Calculated properties

Formula; System; Method; Remark; Result
α-cristobalite SiO2(101) surface with 4.9 single silanol groups/nm²; "reaction O-SiH(NMe2)2* + NH2 → O-Si(NMe2)2* + NH3 (hydrogen abstraction by a radical; following O-H* + SiH(NMe2)3 → O-SiH(NMe2)2* + HNMe2; the grafted Si is bonded to one O of the surface), 1.63 nm² supercell"; HSE06-D3(BJ)//r2SCAN+rVV10 with a CCSD(T) cluster correction; "not checked against measurements; depends by tenths of an eV on whether the radical is hydrogen-bonded; depends on whether the radical takes a hydrogen bond"; "activation barrier (from the adsorbed state) 0.20 eV; transition-state energy (relative to the separated reactants) -0.07 eV; reverse barrier (from the adsorbed products) 1.03 eV; overall barrier (largest rise from any state to a later one, desorption included) 0.55 eV"
Si(001)-(2×1) with no spectator adsorbates around the reaction site; "reaction PH2* → PH* + H* (decomposition of an adsorbed fragment; the group's H moves to a surface Si atom that is three or more bonds from its site, and its P atom bonds to a surface Si atom that is bonded to its site) at neighbouring atoms of two dimers in one row (Si-PH2 and Si-H), 2.36 nm² surface cell"; RPBE//r2SCAN+rVV10; "r2SCAN+rVV10 missed its lab check on barriers; a state with two lone dangling bonds may have a lower, spin-polarized form; the reference surface isn't in its lowest form"; "activation barrier 0.72 eV; reverse barrier 1.81 eV"